Computed values

beta-TaNO, As dopant on an O site, substitution level 1/8 | r²SCAN | substitution energy 9.16 eV
gamma-Si3N4 (Fd-3m), Al substituting for Si (6-fold site), 1 in 12 | PBE | substitution energy 1.29 eV
rhombohedral In2Te3 (R-3m, #166), Bi dopant on a Te site (6-fold site), substitution level 1/21 | LDA (remark: doubtful: it includes the strain energy of another functional's geometry) | substitution energy 0.77 eV
orthorhombic SrAuAs (Cmcm, #63), Te dopant on an As site, at a (10-10) biaxial strain of +3% (ordered structure's axes), site fraction 1/8 | PET-OMat-S (machine-learned potential) | substitution energy -0.21 eV
In5AlN6 (P3m1), C substituting for N (site 1 of 6), 1 in 18 | MACE-MPA-0 (machine-learned potential) | substitution energy 1.79 eV
Ti5Pd3Si8 (Pm), Ni substituting for Pd (site 1 of 3), 1 in 6 | PBEsol | substitution energy 0.24 eV
Mg3Pb3S5Se (P3m1), Bi substituting for Pb (site 3 of 3), 1 in 12 | PET-OMat-S (machine-learned potential) | substitution energy 0.78 eV
trigonal Ca2AsCl (P3m1, #156), Se dopant on a Cl site, substitution level 1/9 | LAK (remark: doubtful: it includes the strain energy of another functional's geometry) | substitution energy 2.09 eV
SrNbRu2Si2 (P4mm), W substituting for Nb, 1 in 4 | PBE | substitution energy 1.59 eV
hexagonal TiS (P-6m2, #187), Pb dopant on a Ti site, substitution level 1/18 | PBE | substitution energy 5.28 eV
monoclinic ordered In0.75Al0.25N (Pm, #6), Zn dopant on an Al site, substitution level 1/4 | PBEsol | substitution energy 3.94 eV
In2GaAl2N5 (R3m), Ge substituting for In (site 2 of 2), 1 in 6 | PBE (remark: doubtful: it includes the strain energy of another functional's geometry) | substitution energy -0.03 eV
trirutile-type MgTa2O6, Hf dopant on a Ta site, substitution level 1/8 | PET-OMat-S (machine-learned potential) | substitution energy 0.17 eV
orthorhombic W3GeSi5 (Fmm2, #42), As dopant on a Si site (next to 3 Ge, 2 Si and 5 W), substitution level 1/15 | PBE | substitution energy 1.13 eV
orthorhombic TiVGe4 (F222, #22), Nb dopant on a vanadium site, substitution level 1/6 | r²SCAN | substitution energy -0.63 eV
orthorhombic NbWSe4 (Pmma, #51), As dopant on a Se site (next to 1 Nb and 2 W), substitution level 1/16 | PBE+D3(BJ) | substitution energy 1.49 eV